Calculated properties

r²SCAN shifted to the HSE06 gap gives CrK<sub>2</sub>N<sub>4</sub>W (#1) a refractive index n (λ → ∞) of 2.71, an ε<sub>inf</sub> of 7.34, a 589 nm refractive index of 3.53, a zero-frequency electronic birefringence Δn(0) of 0.026, a refractive-index anisotropy at 589 nm of 0.353 and a direct absorption edge (α = 1 μm⁻¹) of 1.89 eV.

r²SCAN gives silicon dioxide (#12) a number of electrons in occupied 3p states per Si atom of 0.9, a band center ε_3p − E<sub>VBM</sub> of occupied Si states of -4.78 eV, a number of electrons in occupied 2p states per O atom of 5.2 and a band center ε_2p − E<sub>VBM</sub> of occupied O states of -2.88 eV.

r²SCAN gives Ga<sub>3</sub>Pt<sub>2</sub>Y (#191) an interband ε<sub>2</sub> at 3 eV of 10 and an interband ε<sub>2</sub> at 5 eV of 9.7.

r²SCAN+rVV10 predicts that the 121Sb Mössbauer resonance in La<sub>5</sub>Sb<sub>3</sub> (#193) has a Sb isomer shift δ (vs. InSb) of 1.27 mm/s, an antimony nuclear quadrupole coupling e²Qq of -2.35 mm/s, a principal EFG component V<sub>zz</sub> at the Sb site of 5.36 ×10²¹ V/m² and an asymmetry parameter of the electric field gradient at Sb of 0.73.

r²SCAN+rVV10 shifted to the HSE06 gap predicts that WMo2Se4S2 (P3m1) has a computed optical absorption onset relative to E<sub>g</sub> of 0.74 eV, a direct absorption edge (α = 10 μm⁻¹) of 2.07 eV and an ideal PCE at 0.5 μm absorber thickness (direct transitions only) of 13.7 %.

r²SCAN+U predicts that Am<sub>2</sub>CrO<sub>6</sub>Ta (#12) has an E<sub>form</sub> of -3.0 eV/atom.

r²SCAN gives LaNb<sub>3</sub>O<sub>9</sub> (#12) a ΔE(VB1–VB2) of 0.05 eV.

r²SCAN+rVV10 predicts that silicon arsenide (#166) has a mean Bader basin volume V<sub>Bader</sub> of Si of 15.2 Å³ and a mean Bader basin volume V<sub>Bader</sub> of As of 30.3 Å³.